Simulation summary

adsorbate-free Ru(0001), surface Ru atom (bonded to 9 Ru, and to 2 C and Ru of the adsorbate; 0.2 Å above the adsorbate-free surface's top heavy atom; one of 3 alike) beside intact adsorbed tricarbonyl(2,3-dimethylbutadiene)ruthenium, coverage 0.99 × 10¹⁴ cm⁻²; r2SCAN ΔSCF on r2SCAN+rVV10 geometries (remark: its lab check passed, but had no case like this; at best metastable, as a reacted form is lower); Ru 3d5/2 core-electron binding energy (CEBE) from E$_{F}$ on a scale anchored to one measured line: 279.69 eV; Ru 3d5/2 CLS relative to the substrate component: -0.31 eV; initial-state Ru 3d5/2 chemical shift referenced to the substrate signal: -0.27 eV; final-state component of the Ru 3d5/2 CLS (referenced to the substrate line): -0.04 eV
RuAl(110) (clean surface), surface Ru atom (bonded to H, 6 Al and 4 Ru, and to Si of the adsorbate; 0.1 Å above the adsorbate-free surface's top heavy atom; one of 2 alike) beside reacted SiH2(NMe2)2 (split into C4H12N2Si (on Al and Ru) and 2 × H (on Ru)), coverage 1.00 × 10¹⁴ cm⁻²; PBEsol ΔSCF on r2SCAN+rVV10 geometries (remark: its lab check passed, but had no case like this; its calibration, in a metal, may not carry over; other products may be lower); Ru 3d5/2 core-electron binding energy (CEBE) from E$_{F}$ on a scale anchored to one measured line: 278.88 eV